Computed values

[r2SCAN] monoclinic InFe2Sc2 (space group C2/m): net magnetic moment = 0.0 μB per atom
[r2SCAN] tetragonal Gd2O2Te (space group I4/mmm): net magnetic moment = 0.0 μB per atom
[r2SCAN+rVV10] Ba8PdO2 (space group C2/m): net magnetic moment = 0.1 μB per atom
[r2SCAN] WMn2Pd9 (space group P4/mmm): net magnetic moment = 0.0 μB per atom
[r2SCAN] orthorhombic Sc4GeP2 (space group Cmcm): net magnetic moment = 0.0 μB per atom
[r2SCAN] Mn5B2As (space group I4/mcm): net magnetic moment = 1.4 μB per atom
[r2SCAN+U] rhombohedral FeBi25O39 (space group R3): net magnetic moment = 0.1 μB per atom
[r2SCAN] triclinic CoFe2 (space group P-1): net magnetic moment = 2.4 μB per atom
[r2SCAN] cubic GaCo2Se4 (space group Fd-3m): net magnetic moment = 0.1 μB per atom
[r2SCAN+rVV10] rhombohedral Np3K4S8 (space group R-3m): net magnetic moment = 0.0 μB per atom
[r2SCAN+rVV10] 2H-VSe2 (space group P63/mmc): net magnetic moment = 0.0 μB per atom
[r2SCAN] Sc4Zn3Al (space group R-3m): net magnetic moment = 0.0 μB per atom
[r2SCAN+U] triclinic Mn2SnV3P6O24 (space group P1): net magnetic moment = 0.0 μB per atom
[r2SCAN] monoclinic IrNi3 (space group C2/m): net magnetic moment = 0.7 μB per atom
[r2SCAN+U] cubic Cr4Cu3O12 (space group Im-3): net magnetic moment = 0.0 μB per atom
[r2SCAN] tetragonal Rh2NiCo (space group P4/mmm): net magnetic moment = 1.2 μB per atom